Calculations on monoclinic Nb2PdO6 (space group C2/m, monoclinic) (at the lattice parameters of CuNb2O6) with DFT-HSE06 yield an average nearest-neighbor distance of 1.856 Å and a ⟨d⟩ from the Pd site to its 2 NNs of 1.951 Å.
Calculations on PbSiGe2 (space group Pmm2) with DFT (LDA) yield a density of states within about 0.2 eV of the Fermi energy of 0.125 states/eV per atom.
With DFT-r2SCAN, we obtain for monoclinic ZnAg2SiS2Se2 (space group C2, monoclinic) an average volume per atom of 22 Å^3/atom.
With MS1, we obtain for rhombohedral C6H12N3OP (space group R3m, rhombohedral) (external pressure of 2 GPa) a directional harmonic mean hole mass ⟨1/m_h*⟩⁻¹ of 1.957 m_0.